Calculated properties

Task: estimate the DFT (r2SCAN) result for MgCoZn12 (space group C2/m, #12).
Answer: unscreened plasma energy of free electrons 5.68 eV, least unscreened plasma energy over polarisations 5.20 eV, lowest plasmon 12.76 eV, plasmonic quality −ε1/ε2 at 633 nm 0.12, sunlight absorbed by an opaque piece 31 % and daylight through a 10 nm film 10 %

Task: estimate the DFT (r2SCAN) result for YMgIn (space group P-62m).
Answer: unscreened plasma energy of free electrons 1.69 eV, least unscreened plasma energy over polarisations 1.31 eV, lowest plasmon 12.10 eV, plasmonic quality −ε1/ε2 at 633 nm 0.17, sunlight absorbed by an opaque piece 41 % and daylight through a 10 nm film 19 %

Q: What does DFT (r2SCAN) give for LaGaAl2 (space group Cmcm, #63)?
A: The unscreened plasma energy of free electrons is 3.69 eV, the least unscreened plasma energy over polarisations is 2.76 eV, the lowest plasmon is 13.35 eV, the plasmonic quality −ε1/ε2 at 633 nm is 0.26, the sunlight absorbed by an opaque piece is 38 % and the daylight through a 10 nm film is 18 %.

Q: What does DFT (r2SCAN) give for TbPdSb (space group P6_3/mmc, #194)?
A: The unscreened plasma energy of free electrons is 1.90 eV, the least unscreened plasma energy over polarisations is 1.27 eV, the lowest plasmon is 14.87 eV, the sunlight absorbed by an opaque piece is 51 %, the daylight through a 10 nm film is 25 % and the width of hyperbolic range is 0.09 eV.

Q: What does DFT (r2SCAN) give for CaIrZnGa (space group Amm2)?
A: The unscreened plasma energy of free electrons is 3.79 eV, the least unscreened plasma energy over polarisations is 1.82 eV, the lowest plasmon is 13.65 eV, the plasmonic quality −ε1/ε2 at 633 nm is 0.63, the sunlight absorbed by an opaque piece is 38 % and the daylight through a 10 nm film is 29 %.

Task: estimate the DFT (r2SCAN) result for Sc4Pd5Cu (space group P4/mmm, #123).
Answer: unscreened plasma energy of free electrons 5.49 eV, least unscreened plasma energy over polarisations 5.37 eV, lowest plasmon 10.59 eV, plasmonic quality −ε1/ε2 at 633 nm 0.36, sunlight absorbed by an opaque piece 40 % and daylight through a 10 nm film 45 %

Task: estimate the DFT (r2SCAN) result for Sr3Au2Al4 (space group C2/m, #12).
Answer: unscreened plasma energy of free electrons 3.38 eV, least unscreened plasma energy over polarisations 2.23 eV, lowest plasmon 9.97 eV, plasmonic quality −ε1/ε2 at 633 nm 0.40, sunlight absorbed by an opaque piece 42 % and daylight through a 10 nm film 35 %

Q: What does DFT (r2SCAN) give for TaRh5In4 (space group P4/mmm, #123)?
A: The unscreened plasma energy of free electrons is 4.49 eV, the least unscreened plasma energy over polarisations is 4.13 eV, the lowest plasmon is 12.35 eV, the sunlight absorbed by an opaque piece is 43 %, the daylight through a 10 nm film is 27 % and the width of hyperbolic range is 0.00 eV.

Task: estimate the r²SCAN+rVV10 result for La2YZrO (space group P4/mmm, #123).
Answer: unscreened plasma energy of free electrons 3.14 eV, lowest plasmon 9.60 eV, plasmonic quality −ε1/ε2 at 633 nm 0.54, sunlight absorbed by an opaque piece 35 %, daylight through a 10 nm film 26 % and width of hyperbolic range 0.00 eV

Task: estimate the DFT (r2SCAN) result for MgRu2Ge (space group Cmcm, #63).
Answer: unscreened plasma energy of free electrons 4.73 eV, least unscreened plasma energy over polarisations 2.80 eV, lowest plasmon 21.17 eV, plasmonic quality −ε1/ε2 at 633 nm 0.16, sunlight absorbed by an opaque piece 39 % and daylight through a 10 nm film 25 %

Q: What does DFT (r2SCAN) give for LaPdAg (space group P-62m, #189)?
A: The unscreened plasma energy of free electrons is 3.68 eV, the lowest plasmon is 10.51 eV, the plasmonic quality −ε1/ε2 at 633 nm is 0.30, the sunlight absorbed by an opaque piece is 43 %, the daylight through a 10 nm film is 39 % and the width of hyperbolic range is 0.00 eV.

Task: estimate the r²SCAN+rVV10 result for BiSn2S4 (space group R-3m).
Answer: unscreened plasma energy of free electrons 2.80 eV, least unscreened plasma energy over polarisations 2.66 eV, lowest plasmon 0.99 eV, width of clear window above plasmon 0.00 eV, sunlight absorbed by an opaque piece 60 % and daylight through a 10 nm film 26 %

Q: What does DFT (r2SCAN) give for LaCoPN (space group P4/nmm)?
A: The unscreened plasma energy of free electrons is 3.55 eV, the least unscreened plasma energy over polarisations is 2.94 eV, the lowest plasmon is 15.51 eV, the sunlight absorbed by an opaque piece is 64 %, the daylight through a 10 nm film is 51 % and the width of hyperbolic range is 0.00 eV.

Q: What does DFT (r2SCAN) give for HfTiCoIr (space group F-43m)?
A: The unscreened plasma energy of free electrons is 3.52 eV, the lowest plasmon is 15.21 eV, the sunlight absorbed by an opaque piece is 49 %, the daylight through a 10 nm film is 25 % and the mean interband ε2 from 800 to 2500 nm is 29.

Task: estimate the DFT (r2SCAN) result for beta-LiPb.
Answer: unscreened plasma energy of free electrons 9.57 eV, lowest plasmon 12.71 eV, plasmonic quality −ε1/ε2 at 633 nm 12, sunlight absorbed by an opaque piece 5 %, daylight through a 10 nm film 44 % and mean interband ε2 from 800 to 2500 nm 11

Task: estimate the DFT (r2SCAN) result for CuPd2Te2 (space group Ibam).
Answer: unscreened plasma energy of free electrons 4.42 eV, least unscreened plasma energy over polarisations 3.57 eV, lowest plasmon 16.42 eV, plasmonic quality −ε1/ε2 at 633 nm 0.47, sunlight absorbed by an opaque piece 38 % and daylight through a 10 nm film 42 %

Task: estimate the DFT (r2SCAN) result for Pt3Zn2 (space group P4/mmm, #123).
Answer: unscreened plasma energy of free electrons 6.55 eV, least unscreened plasma energy over polarisations 5.71 eV, plasmonic quality −ε1/ε2 at 633 nm 0.43, sunlight absorbed by an opaque piece 31 %, daylight through a 10 nm film 27 % and width of hyperbolic range 0.00 eV

Q: What does DFT (r2SCAN) give for ZrTi3Mo2 (space group P4/mmm, #123)?
A: The unscreened plasma energy of free electrons is 4.62 eV, the least unscreened plasma energy over polarisations is 3.25 eV, the lowest plasmon is 10.24 eV, the plasmonic quality −ε1/ε2 at 633 nm is 0.08, the sunlight absorbed by an opaque piece is 36 % and the daylight through a 10 nm film is 20 %.

Task: estimate the DFT (r2SCAN) result for WNi6Cu (space group P4/mmm, #123).
Answer: unscreened plasma energy of free electrons 2.92 eV, least unscreened plasma energy over polarisations 2.21 eV, plasmonic quality −ε1/ε2 at 633 nm 0.26, sunlight absorbed by an opaque piece 33 %, daylight through a 10 nm film 13 % and width of hyperbolic range 0.00 eV

Q: What does DFT (r2SCAN) give for WPd6Au (space group P4/mmm)?
A: The unscreened plasma energy of free electrons is 3.35 eV, the least unscreened plasma energy over polarisations is 1.89 eV, the lowest plasmon is 21.88 eV, the plasmonic quality −ε1/ε2 at 633 nm is 0.27, the sunlight absorbed by an opaque piece is 33 % and the daylight through a 10 nm film is 12 %.

Q: What does DFT (r2SCAN) give for PdCuAl2 (space group P4/mmm)?
A: The unscreened plasma energy of free electrons is 6.77 eV, the least unscreened plasma energy over polarisations is 6.15 eV, the lowest plasmon is 17.50 eV, the plasmonic quality −ε1/ε2 at 633 nm is 0.09, the sunlight absorbed by an opaque piece is 35 % and the daylight through a 10 nm film is 20 %.

Task: estimate the DFT (r2SCAN) result for Ti4Pt5Al (space group P4/mmm, #123).
Answer: unscreened plasma energy of free electrons 4.09 eV, least unscreened plasma energy over polarisations 1.06 eV, lowest plasmon 12.03 eV, plasmonic quality −ε1/ε2 at 633 nm 0.01, sunlight absorbed by an opaque piece 40 % and daylight through a 10 nm film 23 %

Task: estimate the r²SCAN+rVV10 result for Y6Si2TeSe3 (space group C2/m).
Answer: unscreened plasma energy of free electrons 3.58 eV, least unscreened plasma energy over polarisations 3.00 eV, lowest plasmon 16.13 eV, sunlight absorbed by an opaque piece 62 %, daylight through a 10 nm film 48 % and width of hyperbolic range 0.00 eV

Task: estimate the DFT (r2SCAN) result for Sr2Pd6P (space group C2/m).
Answer: unscreened plasma energy of free electrons 3.68 eV, least unscreened plasma energy over polarisations 3.13 eV, plasmonic quality −ε1/ε2 at 633 nm 0.06, sunlight absorbed by an opaque piece 46 %, daylight through a 10 nm film 35 % and width of hyperbolic range 0.00 eV

Task: estimate the DFT (r2SCAN) result for Co2NiSb6 (space group P-31m, #162).
Answer: unscreened plasma energy of free electrons 3.91 eV, least unscreened plasma energy over polarisations 3.61 eV, lowest plasmon 16.67 eV, sunlight absorbed by an opaque piece 40 %, daylight through a 10 nm film 12 % and width of hyperbolic range 0.00 eV

Task: estimate the DFT (r2SCAN) result for SrAg3Au8 (space group R3m, #160).
Answer: unscreened plasma energy of free electrons 4.76 eV, least unscreened plasma energy over polarisations 4.32 eV, plasmonic quality −ε1/ε2 at 633 nm 1.0, sunlight absorbed by an opaque piece 34 %, daylight through a 10 nm film 38 % and width of hyperbolic range 0.00 eV

Task: estimate the DFT (r2SCAN) result for Y3Cu (space group Immm, #71).
Answer: unscreened plasma energy of free electrons 3.10 eV, least unscreened plasma energy over polarisations 2.49 eV, lowest plasmon 11.93 eV, plasmonic quality −ε1/ε2 at 633 nm 0.06, sunlight absorbed by an opaque piece 44 % and daylight through a 10 nm film 31 %

Q: What does DFT (r2SCAN) give for Hf5Ge3N (space group P63/mcm)?
A: The unscreened plasma energy of free electrons is 2.81 eV, the least unscreened plasma energy over polarisations is 2.28 eV, the lowest plasmon is 18.77 eV, the sunlight absorbed by an opaque piece is 50 %, the daylight through a 10 nm film is 25 % and the width of hyperbolic range is 0.00 eV.

Q: What does DFT (r2SCAN) give for Zr3Pd12Ag (space group P4/mmm)?
A: The unscreened plasma energy of free electrons is 3.67 eV, the least unscreened plasma energy over polarisations is 2.69 eV, the lowest plasmon is 8.94 eV, the sunlight absorbed by an opaque piece is 44 %, the daylight through a 10 nm film is 9 % and the width of hyperbolic range is 0.00 eV.

Q: What does DFT (r2SCAN) give for Hf3Mn2In3 (space group P-62m, #189)?
A: The unscreened plasma energy of free electrons is 3.36 eV, the least unscreened plasma energy over polarisations is 2.27 eV, the lowest plasmon is 14.16 eV, the plasmonic quality −ε1/ε2 at 633 nm is 0.07, the sunlight absorbed by an opaque piece is 43 % and the daylight through a 10 nm film is 26 %.

Task: estimate the DFT (r2SCAN) result for Pd5CuAg2 (space group I4/mmm, #139).
Answer: unscreened plasma energy of free electrons 5.68 eV, least unscreened plasma energy over polarisations 5.42 eV, plasmonic quality −ε1/ε2 at 633 nm 0.67, sunlight absorbed by an opaque piece 32 %, daylight through a 10 nm film 31 % and width of hyperbolic range 0.00 eV

Q: What does DFT (r2SCAN) give for Mo5Rh6Pd (space group Immm, #71)?
A: The unscreened plasma energy of free electrons is 3.96 eV, the least unscreened plasma energy over polarisations is 3.12 eV, the lowest plasmon is 9.91 eV, the plasmonic quality −ε1/ε2 at 633 nm is 0.27, the sunlight absorbed by an opaque piece is 28 % and the daylight through a 10 nm film is 9 %.